We ran r2SCAN on Sc5SiSe4 [#87] and found that its unit cell dimension a is 8.690 Å, its c-axis length is 5.447 Å, its ρ is 4.592 g/cm^3, its average distance from each atom to its closest neighbor is 2.667 Å and its mean interatomic distance between silicon and its 6 nearest neighbouring atoms is 2.646 Å.

When the (100) Ca2CuFeO3Se surface [#129] (5.7 Å film) is calculated with PBEsol (remark: doubtful), the degree of spin polarisation around E_F is -42.08 %.

We ran WC on the (101) Zr4NiAg surface [#124] (6.2 Å film) and found that its work function Φ is 3.00 eV.

When Si substituting for O (next to 4 Ca) in cubic pyrochlore calcium pyrotantalate (1 in 28) is calculated with HSE06, the unit cell dimension a is 10.56 Å, the mean dopant–neighbour distance over the 4 closest atoms is 2.640 Å and the volumetric strain based on volume per atom is 3.724 %.

When the (100) MgMnGe surface [#129] (3.8 Å film) is calculated with PBEsol, the net magnetization is 1.00 μB/atom.

When Ru substituting for Rh in Sr5RhAg2 [P-1] (1 in 4) is calculated with HSE06, the density of states within about 0.4 eV of the Fermi energy is 0.529 states/eV per atom.

When the (11-20) Sc2SnN surface [#166] (4.9 Å film) is calculated with PBEsol, the E_surf is 1.65 J/m².

We ran SevenNet-0 (machine-learned potential) on the (100) MnPd8 surface [#139] (8.2 Å film) and found that its E_surf is 1.39 J/m².

When Ir3Rh3Pt [#148] is calculated with PBEsol, the enthalpy of formation is -0.01 eV per atom.

We ran r2SCAN on a neutral missing W atom (next to 4 Nb, 2 Ta and 2 W) in TaNb2W5 [#139] (32-atom cell) and found that its mean radial shift ⟨Δr⟩ of the defect's first neighbours (negative if inward) is -0.037 Å and its maximum host-atom displacement Δr_max is 0.086 Å.

We ran r2SCAN on a (110)-oriented film of Zr2TaFe (about 9 Å thick, with Ru for the outermost Fe) and found that its theoretical energy band gap is 0.00 eV.

When ordered Zr0.75Ti0.25As [#156] is calculated with LDA, the density of states within about 0.4 eV of the Fermi energy is 0.419 states/eV per atom.